{"formula": "In₂S₃", "sg": "Pbam", "xc": "r2SCAN+D3(BJ)-ATM", "me* [m_e]": 0.20}
{"formula": "Al5P3AsSb", "sg": "R3m", "case": "(11-20) surface, 8.0 Å film", "xc": "GGA-PBEsol", "surface formation energy [J/m2]": 0.75}
{"formula": "Ag₂S₃(100) surface", "sg": "Fdd2", "case": "12.0 Å film", "xc": "HISS", "calculated Eg^dir [eV]": 2.362}
{"formula": "MgAg3In3", "case": "(0001) film, about 11 Å thick (on the ordered crystal's own axes), with Tl for the outermost In", "xc": "TM", "calculated electronic band gap [eV]": 0.00}
{"formula": "Ba2Si", "sg": "Pnma", "case": "(001) surface, 14.9 Å film", "xc": "r²SCAN", "mean NN distance [Å]": 3.309, "slab thickness between the outermost nuclei [Å]": 13.51, "minimum atomic pair distance r_min [Å]": 3.233}
{"formula": "Al₂As₆In₅P", "sg": "Imm2", "case": "hafnium on the indium site (site 2 of 5), 1 in 10", "xc": "GGA-PBEsol", "substitutional energy [eV]": 0.40}
{"formula": "Ge₂SbZr₅", "sg": "Fmmm", "xc": "HSE12", "electronic density of states near the Fermi level (within about 0.4 eV) [states/eV per atom]": 0.612}
{"formula": "PtNiCu2Al6", "sg": "Cm", "case": "(010) surface, 6.2 Å film", "xc": "GGA-PBEsol", "surface formation energy [J/m2]": 1.50}
{"formula": "Ra2CuPoO6", "sg": "Fm-3m", "case": "neutral O vacancy, 40-atom cell", "xc": "r²SCAN", "remark": "doubtful: the result may have an error that comes from the set-up or the analysis", "average nearest-neighbor outward relaxation at the defect site [Å]": 0.019}
{"formula": "Rb3TaS2Se2", "sg": "Fmm2", "case": "As substituting for S, 25% As", "xc": "HSE", "lattice constant a [Å]": 10.51, "b-axis length [Å]": 12.88, "unit cell dimension c [Å]": 8.578, "mean dopant–nearest-neighbour distance [Å]": 2.453, "atomic volume change ΔΩ/Ω0 [%]": 2.165}
{"formula": "zinc-blende SZn", "case": "rhenium on the zinc site, 1 in 16", "xc": "r²SCAN", "lattice constant a [Å]": 5.388, "mean dopant–neighbour distance over the 4 closest atoms [Å]": 2.312, "atomic volume change ΔΩ/Ω0 [%]": 0.181}
{"formula": "rhabdophane-type LaO₄P", "case": "germanium on the phosphorus site, 1 in 6", "xc": "r²SCAN", "lattice constant a [Å]": 7.253, "unit cell dimension c [Å]": 6.549, "mean dopant–neighbour distance over the 4 closest atoms [Å]": 1.743, "atomic volume change ΔΩ/Ω0 [%]": 1.720}
{"formula": "HfSe₆TaTi", "sg": "Cm", "case": "2D sheet, 1 layer", "xc": "r2SCAN+D3(BJ)", "mean NN distance [Å]": 2.583, "thickness excluding van der Waals radii [Å]": 3.181, "lattice constant a [Å]": 3.598, "b-axis length [Å]": 18.72}
{"formula": "I₃Rb(010) surface", "sg": "Pnma", "case": "13.1 Å film", "xc": "HISS", "calculated Eg^dir [eV]": 3.180}
{"formula": "CoNi₅(112̄0) surface", "sg": "P6̄m2", "case": "6.1 Å film", "xc": "r²SCAN", "electronic density of states near the Fermi level (within about 0.2 eV) [states/eV per atom]": 1.009, "electron spin polarization in an energy window around EF [%]": -75.99, "maximum site-projected spin moment [μB]": 2.170}
{"formula": "CdHgSe₈Zn₆", "sg": "P4̄2m", "case": "neutral native cadmium interstitial, 32-atom cell", "xc": "vdW-DF2", "calculated HOMO-LUMO gap [eV]": 0.000}
{"formula": "Y2Pd6B", "sg": "R-3m", "xc": "r²SCAN", "lattice constant a [Å]": 6.008, "unit cell dimension c [Å]": 13.98, "density ρ [g/cm^3]": 9.431, "mean NN distance [Å]": 2.312, "minimum atomic pair distance r_min [Å]": 2.143}
{"formula": "Ge₄Sb₂SeTe₅", "sg": "Pm", "xc": "r2SCAN+rVV10", "electronic density of states near the Fermi level (within about 0.4 eV) [states/eV per atom]": 0.236, "ΔE_mix vs. P21/m Ge₂SbSe₃ and P21/m Ge₂SbTe₃ [meV/atom]": -0.288}
{"formula": "In₅La₉Ru₄", "sg": "I4/mmm", "xc": "HISS", "electronic density of states near the Fermi level (within about 0.4 eV) [states/eV per atom]": 0.461}
{"formula": "Nb₁₃Pd₃", "sg": "Amm2", "xc": "GGA-PBEsol", "electronic density of states near the Fermi level (within about 0.4 eV) [states/eV per atom]": 0.889}
{"formula": "Pt₄ScSr₂Zn₃", "sg": "P4̄m2", "case": "neutral scandium vacancy defect, 40-atom cell", "xc": "r2SCAN+SOC", "electronic density of states near the Fermi level (within about 0.4 eV) [states/eV per atom]": 0.359}
{"formula": "Cr₃InMg₂S₈", "sg": "R3̄m", "case": "chlorine on the sulfur site (next to 3 Cr and 1 Mg), 1 in 16", "xc": "TM", "remark": "not the ground state; doubtful: it includes the strain energy of another functional's geometry", "substitutional energy [eV]": 0.33}
{"formula": "Sc4AgZn5", "sg": "P4/mmm", "case": "(110) surface, 4.6 Å film", "xc": "HSE", "electronic density of states near the Fermi level (within about 0.2 eV) [states/eV per atom]": 0.721}
{"formula": "Hf3MnRu2", "sg": "P4/mmm", "xc": "GGA-PBEsol", "net magnetic moment μ [μ_B/atom]": 0.05}